r²SCAN run on orthorhombic Y5Pt2In4 (Pbam) finished: density = 8.00 g/cm³, energy above competing phases = -5 meV/atom, cohesive energy = 4.72 eV/atom, states at Fermi level = 0.54 per eV per atom
r2SCAN+D4 run on monoclinic PCl3 (P21) finished: density = 2.02 g/cm³, energy above competing phases = -96 meV/atom
r²SCAN run on orthorhombic PrAsTe (Pnma) finished: energy of formation = -1.43 eV per atom
PBE force theorem run on tetragonal ZnReF6 (P4/m), transition: Néel finished: Curie-Weiss temperature by the force theorem = -468 K, magnon bandwidth by the force theorem = 124 meV, magnon speed by the force theorem = 72.8 km/s
r2SCAN+rVV10 run on Tl2AgCuTe2 (Pmn21) finished: shear modulus = 14 GPa, Young's modulus = 39 GPa
r²SCAN run on NbB (I41/amd) finished: energy of formation = -0.83 eV per atom
r2SCAN+rVV10 run on tetragonal Pb2Cu(OH)4Cl2 (P4mm) finished: net moment = 0.00 μB per atom
r²SCAN run on tetragonal MgCo2Ni2B4 (P42mc) finished: computed band gap = 0.00 eV
G0W0 with the Bethe-Salpeter equation (from r2SCAN) run on orthorhombic LiBrO3 (Pnma) finished: energy of the lowest direct exciton by G0W0 and the Bethe-Salpeter equation = 5.47 eV, computed binding energy of the exciton that the optical gap counts = 1.80 eV
r2SCAN+rVV10 run on trigonal KNaCu2Te2 (P-3m1) finished: net moment = 0.00 μB per atom
r²SCAN run on tetragonal Ni2PdBe2 (I4/mmm) finished: volume = 10.0 Å³ per atom
r²SCAN run on rhombohedral LiCrS2 (R-3m) finished: net moment = 0.00 μB per atom
r²SCAN run on rhombohedral Rh3Be4 (R-3m) finished: energy of formation = -0.49 eV per atom
r²SCAN run on MgFeAs (P-62m) finished: volume = 15.8 Å³ per atom
r²SCAN run on orthorhombic Cs2LiVS4 (Fddd) finished: net moment = 0.00 μB per atom
a fit to the RPA's screening (on r2SCAN's bands) run on orthorhombic KBePO4 (Pna21) finished: inverse range of the screening = 1.43 Å⁻¹
r2SCAN+U run on monoclinic Sr2CaUO6 (P21/c) finished: energy of formation = -3.40 eV per atom
HSE run on TlReO4 (P4/nbm) finished: computed least direct gap = 3.64 eV
r2SCAN+D4 run on HP2O2F3 (P-1) finished: volume = 13.8 Å³ per atom
HSE run on Ti2TaO6Br (Cmcm) finished: computed band gap = 2.05 eV
vdW-DF3-opt2 run on orthorhombic ZrPCl (Pmmn) finished: computed excess of a free layer's least direct gap over its band gap = 0.28 eV, depth of a free layer's highest filled level below the vacuum's = 5.86 eV, step in the vacuum level across a free layer = 0.00 eV, computed excess of a free layer's band gap over the crystal's = 0.12 eV, net moment of a free layer = 0 μB per nm²
GGA-PBE run on Z-phase CrTaN (P4/nmm) finished: net moment = 0.00 μB per atom
GGA-PBE run on monoclinic PrCuTe2 (P21/c) finished: energy of formation = -0.92 eV per atom
rev-vdW-DF2 run on orthorhombic ThBC (Cmcm) finished: density = 9.75 g/cm³, energy above competing phases = 38 meV/atom, states at Fermi level = 0.66 per eV per atom [expt.: ThBC (P4122): density = 9.47 g/cm³ (from unit cell)]